Simulation summary

1. zinc-blende cadmium telluride (space group F$\bar{4}$3m), Si incorporated on the Cd sublattice (Si$_{Cd}$): HSE06 (remark: a charge may not be stable) spectral width of the emission at T = 300 K (h⁺ capture, initial q = +1) 0.37 eV
2. tetragonal ordered In$_{0.5}$Al$_{0.5}$P (space group P$\bar{4}$m2), Cu incorporated on the Al sublattice (Cu$_{Al}$): HSE06 (remark: this method missed its lab check on levels) free-to-bound emission linewidth at 300 K (electron capture in charge state -1) 0.22 eV
3. ordered Hf$_{0.5}$Zr$_{0.5}$O$_{2}$ (space group Cmmm), interstitial Mn atom (Mn$_{i}$): HSE06 (remark: a lower state may be missing; this method missed its lab check on levels) free-to-bound emission linewidth at 300 K (electron capture in charge state +3) 0.82 eV
4. monoclinic As2Se3 (space group P21/c), I on Se's site, on the 4e site with 2 As neighbours at a mean 2.43 Å: DD-RSH-CAM (remark: a charge may not be stable; this method missed its lab check on levels) spectral width of the emission at T = 300 K (h⁺ capture, initial q = 0) 0.36 eV
5. ferroelectric LN, Mn incorporated on the Li sublattice (Mn$_{Li}$): DD-RSH-CAM (remark: this method missed its lab check on levels) free-to-bound emission linewidth at 300 K (electron capture in charge state +2) 0.89 eV
6. YAG (yttrium aluminum garnet), Sr incorporated on the Y sublattice (Sr$_{Y}$): DD-RSH-CAM (remark: a charge may not be stable; this method missed its lab check on levels) free-to-bound emission linewidth at 300 K (electron capture in charge state 0) 0.80 eV
7. zinc-blende ZnS (space group F$\bar{4}$3m), Sb incorporated on the Zn sublattice (Sb$_{Zn}$): DD-RSH-CAM spectral width of the emission at T = 300 K (h⁺ capture, initial q = 0) 0.45 eV
8. magnesium aluminum oxide spinel (space group Fd$\bar{3}$m), K incorporated on the Mg sublattice (K$_{Mg}$): HSE06 (remark: not checked against measurements) free-to-bound emission linewidth at 300 K (electron capture in charge state 0) 0.82 eV
9. cubic ordered In$_{0.25}$Al$_{0.75}$P (space group P$\bar{4}$3m), Ti incorporated on the In sublattice (Ti$_{In}$), an ordered alloy: DD-RSH-CAM (remark: this method missed its lab check on levels) free-to-bound emission linewidth at 300 K (electron capture in charge state +1) 0.30 eV
10. zircon-type hafnium orthosilicate, Ni incorporated on the Si sublattice (Ni$_{Si}$): HSE06 (remark: this method missed its lab check on levels) free-to-bound emission linewidth at 300 K (electron capture in charge state -1) 0.72 eV
11. cubic ordered Mg$_{0.75}$Cd$_{0.25}$Te (space group P$\bar{4}$3m), Si incorporated on the Cd sublattice (Si$_{Cd}$), an ordered alloy: HSE06 spectral width of the emission at T = 300 K (h⁺ capture, initial q = 0) 0.36 eV
12. monoclinic Al$_{7}$BN$_{8}$ (space group Cm), Nb incorporated on the Al sublattice (Nb$_{Al}$), an ordered alloy, on the 4b site with 4 N neighbours at a mean 1.90 Å: DD-RSH-CAM spectral width of the emission at T = 300 K (h⁺ capture, initial q = +1) 0.78 eV
13. zircon-type ZrSiO$_{4}$, interstitial Ta atom (Ta$_{i}$): HSE06 (remark: a lower state may be missing; a charge may not be stable; this method missed its lab check on levels) free-to-bound emission linewidth at 300 K (electron capture in charge state +4) 0.67 eV
14. monoclinic ordered Ga$_{0.125}$Al$_{0.875}$N (space group Cm), vanadium incorporated on the Al sublattice, an ordered alloy, on the 4b site with 4 N neighbours at a mean 1.89 Å: HSE06 (remark: this method missed its lab check on levels) free-to-bound emission linewidth at 300 K (electron capture in charge state +1) 0.66 eV
15. cubic ordered In$_{0.25}$Al$_{0.75}$As (space group P$\bar{4}$3m), interstitial Ru atom (Ru$_{i}$), an ordered alloy: DD-RSH-CAM (remark: a lower state may be missing; this method missed its lab check on levels) free-to-bound emission linewidth at 300 K (electron capture in charge state +1) 0.27 eV
16. cubic ordered Ga$_{0.25}$Al$_{0.75}$P (space group P$\bar{4}$3m), vanadium incorporated on the Al sublattice, an ordered alloy: DD-RSH-CAM (remark: this method missed its lab check on levels) spectral width of the emission at T = 300 K (h⁺ capture, initial q = -1) 0.28 eV